DFT results

We ran DFT (r2SCAN) on a (010)-oriented surface of monoclinic BiLaO4 (C2/c, No. 15) and found that its γ_surf is 0.83 J m⁻².

We ran DFT (r2SCAN) on the (010) surface of DyMoO4Br (P-1) and found that its γ_surf is 0.42 J m⁻².